We ran PBE on PtBaSi (I4₁md) and found that its volume is 25 Å³ per atom. We ran r2SCAN+rVV10 on Tl6ThI10 (P-1) and found that its volume is 42 Å³ per atom.